Simulation summary

[DFT-r2SCAN] ordered UFe2Ge0.5Si1.5 (space group Amm2): total magnetic moment per atom = 0.5 Bohr magnetons per atom
[DFT-r2SCAN] AlO8S2Tl (space group P-3): ion-clamped dielectric constant = 2.70, lowest optical phonon frequency at Γ = 44 cm⁻¹, maximum phonon frequency ω_max at Γ (with NAC) = 1276 cm⁻¹